DFT results

Mg2MoN3 in C2/m | r²SCAN | magnetization M: 0.00 Bohr magnetons per atom
Be4HgPo3Te2 in P1 | r²SCAN | magnetization M: 0.00 Bohr magnetons per atom
Pt27Cu5 in P4/mmm | r²SCAN | magnetization M: 0.00 Bohr magnetons per atom
YMn2B2C in I4/mmm | r²SCAN | magnetization M: 0.00 Bohr magnetons per atom
La2Ni7Al3 in P2/m | r²SCAN | magnetization M: 0.00 Bohr magnetons per atom
V4Sb7Se17 in P1 | r2SCAN+D4 (remark: the magnetic order is undecided) | magnetization M: 0.25 Bohr magnetons per atom
Ge2Sb2Se5 in P-3m1 | r2SCAN+D4 | magnetization M: 0.00 Bohr magnetons per atom
Ga6SbIO14F2 in Imm2 | optB86b-vdW | magnetization M: 0.00 Bohr magnetons per atom
CdBe4Te5 in P-4m2 | r2SCAN+rVV10 | magnetization M: 0.00 Bohr magnetons per atom
Ra3SnSi3Se in Cc | r2SCAN+rVV10 | magnetization M: 0.00 Bohr magnetons per atom
Ba4Ti6CO13 in I4/mmm | r²SCAN | magnetization M: 0.00 Bohr magnetons per atom
MgCdHfO4 in P4_122 | r2SCAN+rVV10 | magnetization M: 0.00 Bohr magnetons per atom
YbIrIn in Pnma | r²SCAN | magnetization M: 0.00 Bohr magnetons per atom
ZnH(OH) in P3m1 | r2SCAN+rVV10 | magnetization M: 0.00 Bohr magnetons per atom
Zr8AgAl2Pb4N4 in Pmm2 | r²SCAN | magnetization M: 0.00 Bohr magnetons per atom
AgGa5S8 in P-42m | r2SCAN+rVV10 | magnetization M: 0.00 Bohr magnetons per atom
Hg2AlBr5 in P21 | r2SCAN+rVV10 | magnetization M: 0.00 Bohr magnetons per atom
Ti8VB18 in P6/mmm | GGA-PBEsol | magnetization M: 0.00 Bohr magnetons per atom
Bi2OF4 in Cmcm | r2SCAN+rVV10 | magnetization M: 0.00 Bohr magnetons per atom
Zn3TeO4F4 in P2/c | r2SCAN+rVV10 | magnetization M: 0.00 Bohr magnetons per atom
La2ScRh4Al in I4/mmm | r²SCAN | magnetization M: 0.00 Bohr magnetons per atom
Ir3Pt2Bi2Sb4 in P-3m1 | r2SCAN+D4 | magnetization M: 0.00 Bohr magnetons per atom
Pt6SnBi in I4/mmm | r²SCAN | magnetization M: 0.00 Bohr magnetons per atom
Tc33Ni9Pd22 in P-6m2 | r²SCAN (remark: the magnetic order is undecided) | magnetization M: 0.05 Bohr magnetons per atom